DFT results

Formula & Symmetry & Case & Theory & Remark & Isotropic component of the germanium-73 hyperfine tensor [MHz] & Anisotropic ⁷³Ge hyperfine coupling constant b (A∥ = a + 2b) [MHz] \\
\hline
wurtzite aluminium nitride & - & Ge–Ti complex (Ge_Al–Ti_Al), charge -1, spin 1/2, about Cs symmetry, nucleus: Ge with 3 N at 1.96 to 1.98 Å and 1 Ti at 2.62 Å, part of the defect, 2.62 Å from the atom with the most spin & PBEsol on HSE06 geometries & the isotropic part lacks core polarization & 43.6 & 1.60 \\
diamond-cubic Ge & Fd-3m & C on Ge's site next to a vacancy of Ge, at the measured lattice, charge -2, spin 1, about Cs symmetry, nucleus: Ge with 4 Ge at 2.46 to 2.52 Å, 4.87 Å from the atom with the most spin, mean of 2 alike & HSE & the isotropic part lacks core polarization & -13.8 & -1.76 \\
rutile GeO2 & P42/mnm & Al on Ge's site next to Ga on Ge's site, charge -1, spin 1/2, about Cs symmetry, nucleus: Ge with 6 O at 1.86 to 1.93 Å, 3.32 Å from the atom with the most spin & PBEsol on HSE06 geometries & the isotropic part lacks core polarization & 1.96 & -0.03 \\